First-principles data

[r²SCAN] amorphous GaZnO_x (Ga/Zn = 1/1), Zn atom (neighbours O at 1.91, 1.92, 2.01 and 2.02 Å; nearest metal Ga at 2.94 Å; 3.72 Å from the defect) at an O vacancy holding one H (charge 0; as H on metal; the missing O was bonded to 2 Ga and 2 Zn; nearest metals Ga at 1.8 Å, Ga at 1.8 Å, Zn at 2.3 Å, Zn at 2.3 Å and Zn at 3.5 Å) (remark: not checked against measurements; a learned potential made the glass; the isotropic part lacks core polarization; this form is never the stable one in HSE06): Fermi contact term a_iso for ⁶⁷Zn = 16.6 MHz, ⁶⁷Zn HFC tensor principal value of least magnitude = 15.5 MHz, ⁶⁷Zn HFC tensor principal value of intermediate magnitude = 16.0 MHz, principal ⁶⁷Zn HFCC (largest in magnitude) = 18.3 MHz
[r²SCAN] amorphous phase of In-Ga-Zn-O with 1:2:1 cation stoichiometry, Zn atom (neighbours O at 1.92, 2.01, 2.05 and 2.14 Å; nearest metal Ga at 2.82 Å; 1.84 Å from the defect) at an O vacancy (charge +1; the missing O was bonded to 1 In and 2 Zn; nearest metals Zn at 1.8 Å, In at 1.8 Å, Zn at 1.9 Å, Ga at 3.5 Å and Ga at 3.7 Å) (remark: not checked against measurements; a learned potential made the glass; the isotropic part lacks core polarization; this form is never the stable one in HSE06): Fermi contact term a_iso for ⁶⁷Zn = 53.3 MHz, ⁶⁷Zn HFC tensor principal value of least magnitude = 48.7 MHz, ⁶⁷Zn HFC tensor principal value of intermediate magnitude = 51.2 MHz, principal ⁶⁷Zn HFCC (largest in magnitude) = 59.9 MHz
[LAK on r2SCAN geometries] amorphous phase of In-Ga-Zn-O with 2:1:3 cation stoichiometry, Zn atom (neighbours O at 1.89, 1.92, 2.02 and 2.16 Å; nearest metal Zn at 2.66 Å; 2.46 Å from the defect) at an O vacancy (charge +1; the missing O was bonded to 1 In and 2 Zn; nearest metals In at 1.4 Å, Zn at 2.5 Å, Zn at 2.8 Å, In at 3.0 Å and Zn at 3.2 Å) (remark: not checked against measurements; a learned potential made the glass; the isotropic part lacks core polarization; this form is never the stable one in HSE06): Fermi contact term a_iso for ⁶⁷Zn = -10.2 MHz, ⁶⁷Zn HFC tensor principal value of least magnitude = -8.6 MHz, ⁶⁷Zn HFC tensor principal value of intermediate magnitude = -10.1 MHz, principal ⁶⁷Zn HFCC (largest in magnitude) = -12.0 MHz
[r²SCAN] amorphous phase of In-Ga-Zn-O with 1:1:2 cation stoichiometry, Zn atom (neighbours O at 1.89, 1.98 and 1.98 Å; nearest metal Ga at 2.75 Å; 1.84 Å from the defect) at an O vacancy (charge +1; the missing O was bonded to 1 In, 1 Ga and 2 Zn; nearest metals Zn at 1.8 Å, Ga at 1.9 Å, In at 2.2 Å, Zn at 2.4 Å and In at 3.4 Å) (remark: not checked against measurements; a learned potential made the glass; it may ionize in a larger cell; the isotropic part lacks core polarization; this form is never the stable one in HSE06): Fermi contact term a_iso for ⁶⁷Zn = 47.2 MHz, ⁶⁷Zn HFC tensor principal value of least magnitude = 38.6 MHz, ⁶⁷Zn HFC tensor principal value of intermediate magnitude = 43.3 MHz, principal ⁶⁷Zn HFCC (largest in magnitude) = 59.7 MHz
[HSE06 on r2SCAN geometries] amorphous GaZnO_x (Ga/Zn = 5/1), Zn atom (neighbours O at 1.90, 1.93, 2.00 and 2.09 Å; nearest metal Ga at 2.85 Å; 5.06 Å from the defect) at an O vacancy (charge +1; the missing O was bonded to 2 Ga and 1 Zn; nearest metals Ga at 1.7 Å, Ga at 2.5 Å, Zn at 2.8 Å, Ga at 3.4 Å and Ga at 3.6 Å) (remark: not checked against measurements; a learned potential made the glass; it may ionize in a larger cell; the isotropic part lacks core polarization; this form is never the stable one in HSE06): Fermi contact term a_iso for ⁶⁷Zn = 21.8 MHz, ⁶⁷Zn HFC tensor principal value of least magnitude = 21.2 MHz, ⁶⁷Zn HFC tensor principal value of intermediate magnitude = 21.4 MHz, principal ⁶⁷Zn HFCC (largest in magnitude) = 22.7 MHz
[LAK on r2SCAN geometries] amorphous InZnO_x (In/Zn = 1/1), Zn atom (neighbours O at 1.88, 1.90, 1.94 and 2.22 Å; H at 1.85 Å; nearest metal Zn at 2.88 Å; 1.85 Å from the defect) at interstitial H (charge 0; as H on metal; nearest metals Zn at 1.8 Å, Zn at 1.8 Å, In at 3.6 Å, In at 3.6 Å and Zn at 3.6 Å) (remark: a learned potential made the glass; the isotropic part lacks core polarization; this form is never the stable one in HSE06): Fermi contact term a_iso for ⁶⁷Zn = -44.4 MHz, ⁶⁷Zn HFC tensor principal value of least magnitude = -27.6 MHz, ⁶⁷Zn HFC tensor principal value of intermediate magnitude = -49.4 MHz, principal ⁶⁷Zn HFCC (largest in magnitude) = -56.3 MHz
[HSE06 on r2SCAN geometries] amorphous phase of In-Ga-Zn-O with 2:3:1 cation stoichiometry, Zn atom (neighbours O at 1.94, 1.97, 1.97 and 2.03 Å; nearest metal Zn at 2.74 Å; 4.12 Å from the defect) at an O vacancy (charge +1; the missing O was bonded to 1 In and 2 Ga; nearest metals Ga at 1.8 Å, In at 2.3 Å, Ga at 2.6 Å, Ga at 3.4 Å and Ga at 3.8 Å) (remark: not checked against measurements; a learned potential made the glass; the isotropic part lacks core polarization; this form is never the stable one in HSE06): Fermi contact term a_iso for ⁶⁷Zn = 27.2 MHz, ⁶⁷Zn HFC tensor principal value of least magnitude = 26.3 MHz, ⁶⁷Zn HFC tensor principal value of intermediate magnitude = 26.4 MHz, principal ⁶⁷Zn HFCC (largest in magnitude) = 28.9 MHz
[r²SCAN] amorphous InGaZnO4 of low density (4.75 g/cm³), Zn atom (neighbours O at 1.87, 1.95 and 1.97 Å; nearest metal In at 2.98 Å; 2.03 Å from the defect) at an O vacancy (charge +1; the missing O was bonded to 1 In, 1 Ga and 1 Zn; nearest metals In at 1.8 Å, Zn at 2.0 Å, Ga at 2.8 Å, In at 3.6 Å and Zn at 4.0 Å) (remark: not checked against measurements; a learned potential made the glass; the isotropic part lacks core polarization; this form is never the stable one in HSE06): Fermi contact term a_iso for ⁶⁷Zn = 31.2 MHz, ⁶⁷Zn HFC tensor principal value of least magnitude = 23.7 MHz, ⁶⁷Zn HFC tensor principal value of intermediate magnitude = 26.4 MHz, principal ⁶⁷Zn HFCC (largest in magnitude) = 43.6 MHz